Relaxed structures from a DFT study of these cases:
- an O vacancy with added H near the interface of amorphous SiO2 on amorphous InGaZnO4
- an O vacancy near the interface of amorphous SiO2 on amorphous InGaZnO4

They can include metastable forms and reference structures, such as a clean host or a free molecule. Learned potentials proposed many of the starting structures, and made any amorphous part.

A periodic cell (Ga20HIn20O149Si35Zn20, charge +1), relaxed in r2SCAN:
245
Lattice="11 0 0 0 11 0 0 0 26.3236" pbc="T T T"
O 4.907 10.331 0.004
O 6.459 4.453 0.229
O 7.732 9.913 0.208
Si 9.413 10.057 0.22
O 7.096 1.802 0.258
O 4.627 2.569 0.334
O 1.556 7.52 0.511
Zn 9.098 2.097 0.634
Zn 0.365 5.869 0.597
Ga 6.432 0.138 0.749
O 2.094 2.642 0.722
O 2.293 10.569 0.834
O 9.822 0.422 0.898
O 9.441 5.99 0.974
In 5.382 6.025 1.111
O 10.087 8.881 1.133
O 6.707 7.549 1.157
In 8.677 7.544 1.976
Ga 0.887 8.646 1.98
O 8.957 3.278 2.131
In 1.875 1.032 2.218
Zn 2.621 4 2.314
O 0.876 4.823 2.291
O 6.063 10.805 2.488
O 4.198 5.27 2.603
Zn 4.598 9.405 2.711
Ga 10.553 3.644 2.921
O 2.662 8.447 2.853
O 5.942 2.8 3.093
O 0.729 10.252 3.118
O 10.869 7.461 3.156
O 0.36 2.034 3.272
Zn 7.809 2.465 3.44
O 3.504 10.926 3.371
O 3.049 2.535 3.497
O 8.126 8.559 3.696
Ga 5.497 4.442 3.775
Zn 3.582 7 3.807
O 6.921 5.609 3.874
Zn 7.384 10.295 3.886
In 5.027 1.186 4.033
Zn 0.635 5.913 4.095
O 8.524 0.839 4.242
O 5.092 8.176 4.21
Ga 2.214 9.858 4.179
In 10.613 0.61 4.642
O 10.226 4.492 4.568
O 2.379 6.044 4.904
Zn 6.782 7.394 4.865
In 9.881 8.202 4.863
Ga 2.541 2.187 5.251
O 6.113 10.837 5.282
O 1.724 0.541 5.395
O 4.718 4.551 5.433
O 7.211 3.109 5.527
In 8.265 4.927 5.452
O 2.644 8.973 5.704
O 8.52 6.941 5.842
O 10.617 9.839 5.774
O 4.257 1.882 5.929
Zn 4.987 9.284 5.983
O 0.163 6.957 6.091
O 10.093 1.827 6.323
O 1.822 3.549 6.303
Ga 3.124 4.966 6.302
In 7.92 1.243 6.38
Zn 10.816 3.628 6.381
Ga 1.846 7.537 6.559
Ga 5.582 3.471 6.736
O 6.181 7.926 6.939
O 9.41 4.762 7.303
In 1.976 10.471 7.269
O 2.991 6.391 7.433
O 8.177 10.456 7.398
Ga 10 6.582 7.541
O 6.121 1.803 7.619
O 6.597 4.887 7.598
O 4.208 10.12 7.59
Ga 4.495 0.933 7.699
Zn 10.037 9.813 7.656
O 3.979 3.903 7.897
Ga 7.499 8.812 7.877
O 2.723 1.266 8.162
O 1.525 8.597 8.173
O 9.204 8.096 8.255
Zn 10.337 1.633 8.38
O 8.471 2.213 8.447
Zn 5.663 6.589 8.371
Ga 2.367 3.025 8.461
O 0.308 10.979 8.484
Ga 7.937 4.021 8.617
O 0.527 3.228 8.753
O 0.367 6.114 8.776
Ga 6.793 1.472 9.424
In 2.28 6.947 9.414
O 4.341 7.614 9.484
O 6.847 9.107 9.59
O 5.007 0.705 9.692
Ga 10.764 4.648 9.688
In 4.757 9.591 9.777
O 6.601 3.307 9.914
Zn 4.813 4.088 9.86
O 8.932 4.902 9.925
Zn 0.913 9.652 10.021
O 3.108 3.021 10.241
O 6.288 6.111 10.399
O 3.484 5.54 10.578
O 2.833 10.115 10.744
O 7.659 0.703 10.843
In 8.352 9.645 10.921
O 10.301 10.35 10.865
In 3.134 1.12 11.002
O 1.384 7.996 11.079
Ga 7.925 5.851 11.219
O 0.537 4.97 11.332
Ga 4.785 6.722 11.313
O 9.766 2.528 11.413
Zn 2.36 4.257 11.542
O 8.966 7.304 11.656
Ga 10.576 0.911 11.847
In 7.737 2.646 11.833
O 1.273 1.619 11.975
O 4.781 8.51 12.014
O 5.701 2.511 12.332
In 0.147 6.91 12.354
Zn 10.559 3.845 12.623
O 7.613 4.641 12.576
In 2.713 8.931 12.736
O 7.599 9.491 12.85
O 3.605 1.112 13.069
O 4.595 5.727 13.054
O 9.93 0.069 13.422
O 2.211 6.871 13.377
Si 5.116 1.54 13.529
O 2.48 4.177 13.466
Zn 8.53 7.896 13.55
Ga 5.777 9.197 13.517
O 5.94 0.139 13.638
O 10.251 5.509 13.651
O 10.423 8.402 13.684
O 1.383 10.175 13.734
Zn 7.917 0.204 13.806
In 5.976 4.229 13.908
Si 3.147 5.634 13.886
In 1.909 2.047 14.006
O 8.225 2.115 14.023
O 10.864 2.696 14.142
Si 10.852 9.897 14.137
O 6.654 7.732 14.366
O 4.104 9.203 14.498
O 5.122 2.537 14.774
Si 9.478 2.565 14.987
Si 9.785 5.471 15.201
O 8.681 6.669 15.405
O 9.111 4.045 15.547
O 6.393 5.301 15.546
O 3.485 5.668 15.465
Si 7.027 6.74 15.612
O 10.408 10.036 15.704
O 2.121 2.046 15.983
O 0.069 5.705 16.137
Si 4.085 9.695 16.064
O 9.747 1.561 16.22
O 5.418 10.591 16.245
O 7.927 10.774 16.419
O 2.782 10.542 16.465
Si 9.534 0.015 16.643
O 4.447 3.749 17.037
Si 3.659 5.134 16.992
O 6.683 7.449 17.018
Si 2.507 1.014 17.131
O 4.241 8.475 17.099
Si 6.544 0.188 17.214
O 6.352 1.787 17.369
O 2.163 4.979 17.602
Si 0.642 5.508 17.625
Si 5.009 2.539 17.917
Si 5.3 7.521 17.863
O 3.828 1.433 17.995
O 4.521 6.118 17.954
O 1.311 0.895 18.211
O 9.937 10.762 18.175
O 0.583 6.969 18.323
O 10.719 4.486 18.474
O 6.504 10.535 18.695
Si 10.961 0.684 19.039
O 10.153 2.056 19.306
O 5.778 8.084 19.315
O 5.415 3.122 19.386
O 2.61 8.112 19.595
Si 10.473 3.555 19.765
Si 1.178 7.363 19.756
Si 5.911 9.613 19.878
O 4.384 9.972 20.31
O 3.205 4.086 20.408
O 0.3 0.006 20.452
O 0.185 8.373 20.536
Si 4.785 3.91 20.63
O 1.378 6.03 20.646
O 0.756 3.492 20.745
O 9.262 4.145 20.673
Si 3.357 8.844 20.839
O 5.376 5.407 20.851
Si 1.864 4.579 21.135
O 6.79 9.788 21.218
Si 0.641 9.714 21.335
O 4.058 7.669 21.718
O 2.217 9.6 21.699
O 5.035 3.069 21.995
Si 5.085 6.468 22.039
Si 8.865 4.063 22.224
O 7.648 3.028 22.398
O 6.505 7.135 22.38
O 2.073 4.662 22.736
O 10.873 9.827 22.728
Si 6.812 10.392 22.735
O 6.121 0.858 22.774
O 8.491 5.526 22.799
Si 6.222 2.448 22.875
O 8.921 8.098 23.107
O 8.381 10.663 23.089
O 10.105 3.581 23.18
Si 7.831 6.928 23.24
O 4.494 5.621 23.32
Si 9.498 9.573 23.482
O 6.137 9.441 23.831
Si 3.043 5.154 23.913
O 6.041 2.922 24.43
O 2.487 6.498 24.641
Si 10.343 3.898 24.745
O 7.402 6.812 24.829
O 3.21 3.862 24.923
O 9.865 9.715 25.041
O 2.894 9.182 25.102
O 3.156 1.036 25.154
O 0.44 4.903 25.261
O 10.547 2.438 25.533
In 6.21 8.494 25.606
Si 2.766 7.666 25.716
Si 3.197 2.526 25.85
In 8.365 5.13 25.761
Si 3.296 10.56 25.902
H 0.4 2.387 26.011
Si 6.063 2.953 26.029
O 4.305 7.382 26.277

A periodic cell (Ga20HIn20O149Si35Zn20, charge +1), relaxed in r2SCAN:
245
Lattice="11 0 0 0 11 0 0 0 26.3236" pbc="T T T"
Si 9.414 9.961 0.107
O 4.719 2.541 0.225
O 6.527 4.466 0.22
O 7.735 9.944 0.211
O 7.149 1.796 0.29
O 10.025 0.388 0.387
O 1.531 7.518 0.534
Zn 9.169 2.009 0.648
Zn 0.384 5.812 0.607
Ga 6.418 0.158 0.747
O 2.248 2.679 0.809
O 2.323 10.552 0.868
O 9.462 6.005 0.965
In 5.399 6.012 1.089
O 6.76 7.506 1.089
O 10.057 8.943 1.209
In 8.695 7.534 2.004
Ga 0.88 8.651 1.999
O 9.01 3.205 2.105
In 1.914 1.05 2.216
Zn 2.66 4.006 2.324
O 0.898 4.821 2.325
O 6.051 10.803 2.485
O 4.228 5.283 2.606
Zn 4.58 9.415 2.723
Ga 10.582 3.626 2.92
O 2.663 8.451 2.869
O 5.953 2.807 3.087
O 0.731 10.256 3.129
O 10.863 7.458 3.17
O 0.37 2.006 3.256
Zn 7.818 2.457 3.421
O 3.507 10.937 3.397
O 3.07 2.55 3.542
O 8.116 8.545 3.717
Ga 5.514 4.447 3.782
Zn 3.591 7.002 3.81
O 6.942 5.609 3.887
Zn 7.375 10.286 3.881
In 5.032 1.202 4.045
Zn 0.638 5.908 4.106
O 8.538 0.823 4.215
O 5.101 8.181 4.215
Ga 2.212 9.865 4.192
O 10.226 4.471 4.565
In 10.625 0.604 4.652
O 2.39 6.045 4.909
Zn 6.785 7.386 4.888
In 9.881 8.201 4.878
Ga 2.553 2.186 5.279
O 6.124 10.848 5.285
O 1.728 0.544 5.417
O 4.731 4.551 5.438
O 7.213 3.093 5.522
In 8.272 4.912 5.465
O 2.655 8.976 5.712
O 10.631 9.833 5.784
O 8.536 6.927 5.865
O 4.272 1.883 5.954
Zn 4.992 9.289 5.986
O 0.174 6.949 6.09
O 10.089 1.82 6.322
O 1.83 3.551 6.325
Ga 3.136 4.967 6.306
In 7.918 1.229 6.373
Zn 10.822 3.62 6.385
Ga 1.855 7.535 6.557
Ga 5.586 3.461 6.742
O 6.188 7.924 6.939
O 9.422 4.749 7.309
In 1.988 10.467 7.282
O 3.006 6.394 7.435
O 8.187 10.445 7.389
Ga 10 6.577 7.536
O 6.133 1.795 7.63
O 6.609 4.879 7.592
O 4.219 10.119 7.599
Ga 4.503 0.932 7.721
Zn 10.046 9.806 7.664
O 3.99 3.904 7.905
Ga 7.507 8.807 7.884
O 2.729 1.266 8.176
O 1.526 8.593 8.173
O 9.211 8.091 8.263
Zn 10.34 1.629 8.383
Zn 5.66 6.585 8.368
O 8.477 2.206 8.453
Ga 2.371 3.027 8.465
O 0.315 10.978 8.49
Ga 7.943 4.014 8.621
O 0.53 3.221 8.762
O 0.371 6.11 8.77
Ga 6.802 1.469 9.432
In 2.279 6.946 9.413
O 4.341 7.617 9.486
O 6.851 9.11 9.592
O 5.012 0.705 9.704
Ga 10.765 4.646 9.684
In 4.762 9.592 9.789
O 6.607 3.305 9.918
Zn 4.818 4.088 9.868
O 8.933 4.907 9.925
Zn 0.912 9.655 10.024
O 3.112 3.023 10.247
O 6.282 6.105 10.391
O 3.479 5.542 10.579
O 2.832 10.118 10.749
O 7.662 0.702 10.856
In 8.352 9.642 10.932
O 10.3 10.353 10.866
In 3.126 1.123 11.009
O 1.38 8 11.075
Ga 7.92 5.854 11.214
O 0.539 4.974 11.327
Ga 4.781 6.724 11.307
O 9.761 2.534 11.409
Zn 2.36 4.256 11.546
O 8.953 7.313 11.651
Ga 10.57 0.918 11.842
In 7.733 2.651 11.839
O 1.267 1.627 11.982
O 4.781 8.512 12.013
O 5.693 2.516 12.332
In 0.14 6.914 12.343
Zn 10.564 3.846 12.615
O 7.602 4.649 12.574
In 2.706 8.934 12.733
O 7.594 9.494 12.86
O 4.591 5.73 13.048
O 3.594 1.119 13.078
O 9.921 0.077 13.417
O 2.205 6.874 13.368
Si 5.109 1.546 13.529
O 2.476 4.178 13.472
Ga 5.771 9.202 13.519
O 5.933 0.145 13.635
O 10.233 5.514 13.631
Zn 8.521 7.896 13.552
O 10.417 8.408 13.671
O 1.375 10.181 13.73
Zn 7.908 0.212 13.818
In 5.969 4.236 13.908
Si 3.143 5.64 13.879
In 1.901 2.045 14.025
O 8.22 2.129 14.024
O 10.862 2.706 14.141
Si 10.843 9.902 14.126
O 6.641 7.74 14.379
O 4.088 9.21 14.49
O 5.114 2.543 14.774
Si 9.475 2.577 14.985
Si 9.786 5.483 15.186
O 8.679 6.678 15.398
O 9.119 4.059 15.55
O 6.394 5.305 15.548
O 3.489 5.685 15.455
Si 7.025 6.745 15.618
O 10.391 10.036 15.691
O 2.05 2.008 16.013
O 0.086 5.735 16.098
Si 4.07 9.691 16.06
O 9.739 1.567 16.213
O 5.394 10.6 16.236
O 7.904 10.79 16.377
O 2.764 10.523 16.483
Si 9.512 0.019 16.619
O 4.428 3.745 17.015
Si 3.662 5.142 16.978
O 6.693 7.444 17.032
O 4.248 8.464 17.08
Si 6.528 0.194 17.196
Si 2.473 0.986 17.16
O 6.329 1.789 17.362
O 2.167 4.99 17.587
Si 0.645 5.516 17.588
Si 4.985 2.541 17.907
O 4.524 6.117 17.945
Si 5.301 7.521 17.863
O 3.802 1.437 17.997
O 9.893 10.754 18.152
O 1.303 0.826 18.272
O 0.57 6.96 18.317
O 10.714 4.466 18.389
O 6.511 10.528 18.672
Si 10.908 0.656 19.043
O 10.134 2.054 19.271
O 5.754 8.097 19.317
O 5.401 3.143 19.364
O 2.579 8.201 19.532
Si 10.444 3.565 19.692
Si 1.211 7.35 19.733
Si 5.907 9.63 19.867
O 4.383 10.016 20.292
O 3.187 3.87 20.537
O 0.131 10.956 20.471
Si 4.788 3.9 20.636
O 9.216 4.19 20.552
O 1.539 6.003 20.563
O 0.201 8.298 20.572
O 0.701 3.522 20.703
O 5.197 5.466 20.773
Si 3.31 8.924 20.794
Si 1.858 4.535 21.14
O 6.789 9.818 21.203
Si 0.585 9.684 21.334
O 2.175 9.709 21.635
O 3.92 7.723 21.7
O 5.259 3.147 21.988
Si 4.942 6.512 21.981
Si 8.859 4.089 22.112
O 6.352 7.209 22.287
O 7.876 2.834 22.361
O 8.146 5.429 22.64
O 1.99 4.676 22.749
Si 6.806 10.375 22.739
O 6.162 0.858 22.806
O 10.851 9.724 22.759
Si 6.394 2.437 22.861
O 8.861 7.963 22.866
O 10.197 3.932 23.035
Si 7.68 6.894 23.101
O 8.384 10.55 23.13
O 4.403 5.652 23.272
Si 9.445 9.373 23.423
O 6.081 9.437 23.81
Si 2.987 5.149 23.915
O 6.262 2.974 24.401
Si 10.277 4.016 24.649
O 2.44 6.476 24.686
O 7.325 6.854 24.712
H 10.493 1.683 24.915
O 3.233 3.849 24.894
O 9.719 9.257 25.007
O 2.875 9.175 25.12
O 3.117 1.034 25.174
O 9.996 2.466 25.188
O 0.502 4.697 25.369
In 6.2 8.513 25.593
In 8.364 5.275 25.694
Si 2.746 7.659 25.742
Si 3.234 2.534 25.852
Si 3.291 10.557 25.911
Si 6.169 2.96 25.997
O 4.291 7.379 26.293
O 4.911 10.336 26.309

A periodic cell (Ga20HIn20O149Si35Zn20, charge +1), relaxed in r2SCAN:
245
Lattice="11 0 0 0 11 0 0 0 26.3236" pbc="T T T"
O 4.865 10.25 0.096
O 7.094 1.754 0.247
O 6.52 4.427 0.219
O 7.711 9.85 0.211
O 4.66 2.595 0.279
Si 9.39 10.057 0.267
O 1.551 7.436 0.523
Zn 9.202 2.06 0.593
Zn 0.327 5.864 0.722
Ga 6.443 0.106 0.758
O 2.176 2.634 0.779
O 2.204 10.494 0.829
O 9.425 5.979 0.929
O 9.686 0.344 1.13
In 5.417 5.969 1.124
O 6.71 7.511 1.136
O 10.108 8.822 1.073
In 8.673 7.537 1.959
Ga 0.892 8.644 1.966
O 8.988 3.24 2.108
In 1.853 1.005 2.204
Zn 2.655 3.965 2.332
O 0.889 4.778 2.308
O 6.078 10.803 2.501
O 4.215 5.239 2.61
Zn 4.617 9.393 2.698
O 2.657 8.422 2.841
Ga 10.561 3.597 2.932
O 5.953 2.774 3.097
O 10.863 7.421 3.126
O 0.718 10.22 3.135
O 0.387 2.009 3.311
O 3.496 10.906 3.333
Zn 7.818 2.394 3.356
O 3.068 2.507 3.521
O 8.133 8.549 3.682
Ga 5.515 4.412 3.791
Zn 3.587 6.979 3.793
O 6.929 5.592 3.857
Zn 7.384 10.283 3.903
In 5.011 1.169 4.036
Zn 0.635 5.89 4.109
O 5.099 8.152 4.187
Ga 2.224 9.837 4.172
O 8.518 0.831 4.27
O 10.235 4.465 4.569
In 10.61 0.581 4.652
In 9.888 8.181 4.841
O 2.387 6.025 4.897
Zn 6.785 7.378 4.856
Ga 2.535 2.165 5.263
O 6.088 10.81 5.28
O 1.732 0.51 5.401
O 4.725 4.54 5.439
In 8.275 4.902 5.431
O 7.193 3.11 5.553
O 2.671 8.953 5.695
O 8.526 6.919 5.822
O 10.623 9.807 5.772
O 4.254 1.862 5.942
Zn 4.973 9.265 5.981
O 0.17 6.938 6.075
O 10.103 1.808 6.332
O 1.823 3.534 6.31
Ga 3.128 4.95 6.302
In 7.923 1.252 6.39
Zn 10.818 3.611 6.396
Ga 1.853 7.523 6.548
Ga 5.589 3.467 6.749
O 6.182 7.918 6.929
O 9.405 4.751 7.298
In 1.983 10.456 7.274
O 2.995 6.379 7.429
O 8.184 10.45 7.382
Ga 9.996 6.571 7.525
O 6.12 1.79 7.632
O 6.586 4.889 7.62
Zn 10.039 9.795 7.649
O 4.207 10.11 7.602
Ga 4.492 0.925 7.701
O 3.978 3.891 7.9
Ga 7.495 8.814 7.867
O 2.719 1.255 8.175
O 9.196 8.082 8.239
O 1.522 8.582 8.157
Zn 10.336 1.618 8.39
Zn 5.662 6.588 8.37
O 8.472 2.211 8.454
Ga 2.365 3.016 8.463
O 0.307 10.961 8.485
Ga 7.936 4.021 8.619
O 0.523 3.22 8.755
O 0.364 6.106 8.762
Ga 6.786 1.471 9.435
In 2.276 6.942 9.407
O 4.338 7.616 9.483
O 6.846 9.115 9.58
O 5.002 0.703 9.706
Ga 10.762 4.645 9.684
In 4.755 9.591 9.782
O 6.6 3.307 9.921
Zn 4.811 4.09 9.857
O 8.931 4.903 9.927
Zn 0.91 9.656 10.024
O 3.105 3.023 10.244
O 6.288 6.12 10.4
O 3.484 5.542 10.576
O 2.826 10.116 10.752
O 7.658 0.708 10.854
In 8.349 9.648 10.916
O 10.297 10.356 10.868
In 3.134 1.122 11.006
O 1.379 7.998 11.068
Ga 7.925 5.86 11.216
O 0.54 4.974 11.325
Ga 4.783 6.727 11.31
O 9.766 2.533 11.412
Zn 2.362 4.261 11.543
O 8.963 7.316 11.648
Ga 10.575 0.917 11.848
In 7.737 2.661 11.832
O 1.273 1.623 11.98
O 4.778 8.517 12.016
O 5.703 2.522 12.34
In 0.143 6.917 12.344
Zn 10.565 3.848 12.618
O 7.61 4.654 12.577
In 2.71 8.939 12.736
O 7.594 9.498 12.845
O 3.605 1.122 13.075
O 4.595 5.736 13.051
O 9.928 0.077 13.423
O 2.21 6.881 13.371
Si 5.116 1.551 13.535
O 2.479 4.188 13.469
Zn 8.526 7.905 13.544
Ga 5.774 9.207 13.518
O 5.941 0.149 13.643
O 10.242 5.515 13.634
O 10.42 8.408 13.678
O 1.379 10.179 13.74
Zn 7.916 0.22 13.785
In 5.976 4.24 13.91
Si 3.147 5.646 13.882
In 1.91 2.056 14.012
O 8.227 2.13 14.024
O 10.868 2.705 14.142
Si 10.847 9.902 14.137
O 6.651 7.745 14.37
O 4.101 9.217 14.502
O 5.12 2.549 14.781
Si 9.481 2.575 14.988
Si 9.789 5.485 15.188
O 8.682 6.679 15.398
O 6.394 5.314 15.55
O 3.494 5.689 15.46
O 9.126 4.058 15.551
Si 7.029 6.753 15.613
O 10.393 10.037 15.702
O 2.114 2.054 15.991
O 0.084 5.743 16.105
Si 4.084 9.71 16.068
O 9.747 1.565 16.218
O 5.411 10.614 16.249
O 7.92 10.786 16.436
O 2.779 10.552 16.478
Si 9.527 0.021 16.643
O 4.436 3.765 17.038
Si 3.666 5.161 16.988
O 6.695 7.464 17.022
Si 2.503 1.025 17.14
O 4.25 8.489 17.102
Si 6.536 0.206 17.222
O 6.348 1.806 17.376
O 2.168 5.034 17.598
Si 0.64 5.54 17.597
Si 5.004 2.559 17.919
Si 5.311 7.539 17.866
O 3.825 1.452 18.004
O 4.537 6.133 17.954
O 1.312 0.906 18.227
O 9.94 10.765 18.172
O 0.542 6.986 18.322
O 10.726 4.482 18.406
O 6.484 10.556 18.705
Si 10.95 0.697 19.038
O 10.136 2.071 19.283
O 5.778 8.1 19.322
O 5.416 3.151 19.385
O 2.571 8.137 19.584
Si 10.464 3.576 19.709
Si 1.139 7.388 19.753
Si 5.897 9.63 19.887
O 4.364 9.975 20.314
O 3.203 4.136 20.375
O 0.271 0.031 20.461
O 0.152 8.396 20.542
Si 4.78 3.949 20.618
O 9.249 4.208 20.58
O 1.348 6.056 20.646
O 0.749 3.514 20.692
Si 3.321 8.859 20.832
O 5.38 5.443 20.853
Si 1.849 4.599 21.098
O 6.77 9.81 21.23
Si 0.61 9.738 21.343
O 3.993 7.665 21.716
O 2.189 9.62 21.696
O 5.016 3.124 21.997
Si 5.066 6.506 22.03
Si 8.846 4.166 22.13
O 7.639 3.117 22.335
O 6.45 7.236 22.375
O 6.121 0.917 22.718
O 2.082 4.653 22.701
O 8.444 5.635 22.666
O 10.858 9.852 22.743
Si 6.797 10.445 22.737
Si 6.236 2.503 22.84
O 10.112 3.743 23.072
O 8.366 10.728 23.076
Si 7.796 7.002 23.204
O 8.887 8.178 23.174
O 4.5 5.639 23.326
Si 9.482 9.662 23.517
Si 3.064 5.116 23.874
O 6.114 9.536 23.867
O 6.088 2.956 24.404
Si 10.113 3.671 24.687
O 2.424 6.383 24.676
O 7.344 6.824 24.782
O 3.094 3.796 24.894
O 2.89 9.097 25.127
O 9.862 9.864 25.066
O 3.172 0.966 25.205
O 10.091 2.216 25.274
H 1.226 4.109 25.38
O 0.371 4.572 25.39
In 6.177 8.483 25.598
In 8.354 5.184 25.682
Si 2.76 7.574 25.729
Si 3.213 2.467 25.867
Si 3.265 10.48 25.94
Si 6.117 2.93 26.005
O 4.304 7.276 26.249

A periodic cell (Ga20HIn20O149Si35Zn20, charge +1), relaxed in r2SCAN:
245
Lattice="11 0 0 0 11 0 0 0 26.3236" pbc="T T T"
O 6.593 4.63 0.13
Zn 9.249 2.128 0.215
O 7.819 10.006 0.182
O 4.982 2.746 0.279
O 1.586 7.595 0.53
O 7.196 1.783 0.637
Zn 0.444 5.917 0.596
Ga 6.455 0.144 0.8
O 2.457 2.721 0.845
O 9.551 6.199 0.871
O 2.466 10.602 0.891
In 5.496 6.025 1.114
O 6.756 7.633 1.126
O 10.153 9.191 1.162
O 9.221 3.269 1.821
In 8.742 7.756 1.866
Ga 0.945 8.761 1.985
In 2.051 1.118 2.237
O 0.974 4.872 2.221
Zn 2.763 4.078 2.336
O 6.041 10.761 2.521
O 4.283 5.359 2.64
Zn 7.847 2.373 2.803
Ga 10.667 3.651 2.825
Zn 4.582 9.44 2.773
O 2.705 8.514 2.888
O 6.024 2.838 3.143
O 10.889 7.54 3.086
O 0.788 10.345 3.1
O 0.471 2.067 3.241
O 3.55 10.998 3.484
O 3.141 2.622 3.571
O 8.136 8.6 3.658
Ga 5.543 4.465 3.82
O 6.956 5.638 3.829
Zn 3.62 7.039 3.836
Zn 7.449 10.356 3.864
O 8.536 0.972 4.019
Zn 0.659 5.97 4.017
In 5.104 1.255 4.102
Ga 2.215 9.941 4.224
O 5.113 8.229 4.288
O 10.28 4.508 4.466
In 10.595 0.688 4.577
Zn 6.811 7.405 4.849
In 9.877 8.216 4.82
O 2.378 6.059 4.868
Ga 2.555 2.208 5.274
In 8.328 4.894 5.331
O 6.242 10.923 5.318
O 1.683 0.589 5.431
O 4.724 4.603 5.458
O 7.147 3.212 5.667
O 2.588 9.02 5.729
O 10.483 9.918 5.693
O 8.538 6.916 5.784
O 4.248 1.881 5.977
Zn 5.061 9.342 6.01
O 0.155 7.001 6.054
In 7.873 1.309 6.31
O 10.033 1.88 6.261
O 1.816 3.572 6.318
Ga 3.108 5.003 6.287
Zn 10.819 3.662 6.352
Ga 1.813 7.582 6.573
Ga 5.591 3.561 6.801
O 6.222 7.983 6.951
O 9.401 4.785 7.254
In 1.994 10.516 7.295
O 2.947 6.421 7.422
Ga 9.959 6.612 7.484
O 8.144 10.583 7.482
Zn 10.009 9.898 7.593
O 4.222 10.162 7.578
Ga 4.497 0.978 7.737
O 6.107 1.853 7.661
O 6.538 4.97 7.722
O 3.956 3.948 7.908
Ga 7.506 8.899 7.891
O 2.724 1.292 8.236
O 9.21 8.16 8.182
O 1.512 8.643 8.192
Zn 10.312 1.68 8.339
O 0.288 0.031 8.447
Zn 5.679 6.658 8.401
O 8.472 2.271 8.452
Ga 2.354 3.067 8.464
Ga 7.923 4.064 8.613
O 0.331 6.163 8.743
O 0.513 3.266 8.75
Ga 6.825 1.49 9.411
In 2.257 6.972 9.409
O 4.324 7.642 9.477
O 6.842 9.096 9.613
O 5.017 0.71 9.719
Ga 10.739 4.698 9.661
In 4.751 9.61 9.786
O 6.604 3.32 9.945
Zn 4.822 4.131 9.854
O 8.912 4.962 9.909
Zn 0.88 9.665 9.986
O 3.109 3.061 10.246
O 6.252 6.125 10.454
O 3.442 5.58 10.585
O 2.803 10.131 10.723
O 10.283 10.365 10.844
O 7.659 0.721 10.856
In 8.337 9.666 10.933
In 3.106 1.141 10.953
O 1.351 8.02 11.078
Ga 7.9 5.865 11.233
O 0.497 5.003 11.319
Ga 4.743 6.74 11.332
O 9.738 2.564 11.414
Zn 2.319 4.277 11.522
O 8.947 7.315 11.673
Ga 10.537 0.937 11.811
In 7.711 2.673 11.826
O 1.239 1.632 11.939
O 4.74 8.529 12.009
In 0.113 6.932 12.349
O 5.68 2.525 12.351
Zn 10.537 3.875 12.623
O 7.606 4.659 12.599
In 2.662 8.96 12.704
O 7.563 9.504 12.857
O 3.567 1.112 13.034
O 4.542 5.726 13.069
O 9.886 0.093 13.394
O 2.416 4.176 13.448
O 2.167 6.885 13.37
Si 5.067 1.539 13.523
Ga 5.734 9.207 13.506
O 5.894 0.141 13.647
Zn 8.495 7.914 13.554
O 10.27 5.531 13.689
O 10.391 8.428 13.687
O 1.343 10.214 13.725
Zn 7.872 0.231 13.794
In 5.928 4.214 13.886
Si 3.081 5.631 13.87
In 1.86 2.024 13.968
O 8.18 2.141 14.034
O 10.823 2.707 14.136
Si 10.81 9.931 14.117
O 6.598 7.73 14.348
O 4.043 9.207 14.473
O 5.052 2.527 14.775
Si 9.44 2.589 14.983
Si 9.757 5.498 15.22
O 8.627 6.679 15.395
O 6.341 5.286 15.526
O 3.375 5.641 15.463
O 9.096 4.068 15.563
Si 6.968 6.728 15.583
O 10.362 10.076 15.688
O 1.998 1.982 15.959
Si 4 9.668 16.042
O 9.692 1.593 16.233
O 10.998 5.767 16.218
O 5.324 10.572 16.256
O 7.855 10.809 16.336
O 2.679 10.482 16.46
Si 9.459 0.041 16.609
O 4.383 3.703 17.003
Si 3.575 5.073 16.964
O 6.602 7.418 16.994
Si 2.382 0.954 17.106
O 4.152 8.429 17.055
Si 6.484 0.163 17.181
O 6.25 1.747 17.416
O 2.094 4.844 17.612
Si 0.589 5.424 17.665
Si 5.206 7.472 17.814
Si 4.878 2.483 17.903
O 4.415 6.077 17.919
O 3.698 1.384 17.967
O 1.197 0.839 18.21
O 9.801 10.761 18.156
O 10.607 4.404 18.456
O 0.625 6.802 18.511
O 6.546 10.45 18.634
Si 10.851 0.619 19.046
O 5.678 8.027 19.27
O 10.083 1.999 19.402
O 5.174 3.065 19.395
O 2.655 8.102 19.625
Si 10.345 3.527 19.773
Si 5.92 9.548 19.807
Si 1.29 7.272 19.876
O 4.421 10.024 20.248
O 0.174 10.875 20.433
O 0.654 3.552 20.738
Si 4.739 3.826 20.72
O 9.16 4.135 20.709
O 5.07 5.418 20.68
O 0.268 8.238 20.659
Si 3.393 8.927 20.822
O 1.66 6.006 20.855
O 3.143 3.745 20.993
O 6.824 9.598 21.135
Si 1.788 4.485 21.308
Si 0.643 9.657 21.359
O 4.133 7.804 21.739
O 2.238 9.691 21.654
Si 4.988 6.457 21.913
O 5.388 3.139 22.006
Si 8.9 3.89 22.29
O 6.496 6.818 22.299
O 7.878 2.685 22.478
O 6.142 0.691 22.598
Si 6.827 10.226 22.643
O 8.928 7.876 22.776
O 10.894 9.707 22.77
Si 6.38 2.25 22.896
O 10.285 3.481 23.023
O 8.468 5.273 23.033
O 8.394 10.452 23.041
O 1.687 4.576 23.071
O 4.253 5.594 23.118
Si 7.825 6.771 23.175
Si 9.471 9.3 23.371
O 6.139 9.255 23.715
Si 3.019 5.181 24.027
Si 0.382 3.846 24.111
O 6.05 2.567 24.436
H 0.987 2.618 24.616
O 2.418 6.501 24.726
O 7.507 6.859 24.772
O 3.27 3.915 24.979
O 9.686 9.15 24.959
O 2.946 9.224 25.122
O 3.345 1.102 25.235
O 10.926 4.894 25.229
O 8.249 3.273 25.355
In 6.296 8.524 25.587
In 8.589 5.24 25.711
Si 2.817 7.72 25.763
Si 3.53 2.584 25.949
Si 6.565 3.014 25.941
Si 3.414 10.599 25.919
O 10.097 0.536 26.229
O 4.345 7.353 26.249
Si 9.487 10.079 26.277
O 5.026 10.307 26.266
